Simulation summary

Calculations on W on Hf's site near the interface of monoclinic HfO2(001) on amorphous SiO2 (in monoclinic HfO2, 1.1 Å from interface 2, at a 7-O coordinated site) with HSE06 (remark: one site in one model; shallow levels aren't counted; includes a wider rearrangement of the stack) yield a stable charge with the Fermi level at the VBM of monoclinic HfO2 of 2 e and a stable charge with the Fermi level at the CBM of monoclinic HfO2 of -2 e.

Calculations on Ge on La's site next to a vacancy of O in hexagonal La2O3 (space group P-3m1) (charge 0, spin 1/2, on the O site with 4 La at a mean 2.39 Å, about Cs symmetry, nucleus: La with 7 O at 2.34 to 2.94 Å, 3.89 Å from the atom with the most spin, mean of 2 alike) with HSE06 (remark: this charge is never the stable one) yield a net spin on the atom (in its Voronoi cell) of 0.015 electrons, a net p spin on the atom (in its PAW sphere) of 0.001 electrons, a net d spin on the atom (in its PAW sphere) of 0.004 electrons and a net f spin on the atom (in its PAW sphere) of 0.001 electrons.

Calculations on the aqueous conversion of [Ba(H2PO4)(H2O)7]⁺ (dodecahedral, singlet, ligand bound by 1 phosphoryl O, protonated at phosphoryl O ×2) to [Ba(H2PO4)(H2O)6]⁺ (square antiprismatic, singlet, ligand bound by 1 phosphoryl O and 1 phosphoryl OH, protonated at coordinated phosphoryl O and phosphoryl O) (balanced by liquid water; ligand, in any protonation state: phosphate) with ωB97M-V/SMD//B3LYP-D4 with 12 explicit outer waters and a learned potential's vibrations (remark: not checked against measurements; unsure by about 10 kJ/mol) yield a standard Gibbs energy change at 25 °C of 5.0 kJ/mol.

With ωB97M-V/SMD//B3LYP-D4, we obtain for TS3 for Si–N cleavage in Si(NH2)(OH)2-N(SiH3)2 (Si3N4 cluster model) by H2PO4⁻ in water (3 further explicit waters, etchant at 1 mol/L, associative path; at this point: Si-N breaks) a Si-N Wiberg bond order (bond to the leaving group) of 0.19, an intrinsic atomic orbital charge on the central Si of 1.88 e and an intrinsic atomic orbital charge on the leaving N of -1.15 e.

With PBEsol, we obtain for an anatase-phase TiO2/SiO2 superlattice with (001) interfaces (5 cation layers alternating with 1, no applied stress, I-4m2 space group) (remark: not checked against measurements; functionals give different space groups) a lowest zone-center optical phonon (36-atom cell, no LO-TO splitting) of 35 cm-1 and a highest zone-center optical phonon (36-atom cell, no LO-TO splitting) of 836 cm-1.

With RPBE, we obtain for ZrN (space group Fm-3m) (in hydrostatic tension) (remark: past the first instability in r2SCAN) a hydrostatic tensile stress (at 8% mean linear strain) of 32.9 GPa, a hydrostatic tensile stress (at 10% mean linear strain) of 36.1 GPa, a hydrostatic tensile stress (at 12% mean linear strain) of 38.0 GPa, a hydrostatic tensile stress (at 14% mean linear strain) of 39.0 GPa, a hydrostatic tensile stress (at 16% mean linear strain) of 39.2 GPa and a hydrostatic tensile stress (at 18% mean linear strain) of 38.9 GPa.

Calculations on RuO4 adsorbed on Ru/Si-terminated CsCl-type RuSi(110) precovered with 7.2 CH3 per nm² (0.97 nm² cell) with RPBE//rev-vdW-DF2 (remark: the same calculation in rev-vdW-DF2 missed its lab check on clean surfaces; the surface itself rearranges; an adsorbed state may be short-lived) yield an adsorption energy (negative if bound) of -1.35 eV and a change in adsorption energy from the clean surface (positive if weaker) of 1.80 eV.

With PBEsol (partly with r²SCAN force constants) + T-matrix and Boltzmann transport, we obtain for interstitial Mg in rutile GeO2 (space group P42/mnm) (charge +2, no free-carrier scattering, 1e20 defects/cm³, averaged over directions) (remark: the same calculation in r2SCAN missed its lab check on dopants that give free carriers; the defect's scattering is probably a little low) a lattice thermal conductivity at 300 K (free paths limited by boundaries to 20 nm) of 10.6 W/(m K), a lattice thermal conductivity at 300 K (free paths limited by boundaries to 100 nm) of 16.6 W/(m K) and a lattice thermal conductivity at 300 K (free paths limited by boundaries to 1000 nm) of 23.7 W/(m K).